First-principles data

Zr₃VC₄ (space group Pm3̄m, no. 221) by WC -> density of states within about 0.2 eV of the Fermi level 0.340 states/eV per atom